Simulation summary

- densified amorphous SiO2, one Ne atom, at one cell's bottleneck, centred 1.93 Å from the nearest atom of the undisturbed glass, closest contact Ne to O 2.20 Å, at the transition state: r2SCAN+rVV10 (remark: the glass is a bond-switching model) highest harmonic vibrational wavenumber of the guest in the rigid glass 390 cm^-1, 2nd highest harmonic frequency of the guest (host atoms fixed) 210 cm^-1